a tetragonal P4mm PbZr0.5Ti0.5O3(001) ferroelectric capacitor with Cu(001) electrodes under short-circuit boundary conditions (17 cation planes thick, ending in (Zr,Ti)O2, ordered alloy, fcc Cu strained to fit the film, abrupt single-domain model, at the interface that the polarization points away from) was studied in r²SCAN+rVV10 (remark: not checked against measurements), where its surface density of contacts between the film's Ti and the electrode's Cu equals 12.6 per nm², its shortest distance from a film titanium atom to an electrode copper atom equals 2.95 Å and its average length of interfacial contacts between Ti atoms of the film and Cu atoms of the electrode equals 2.96 Å.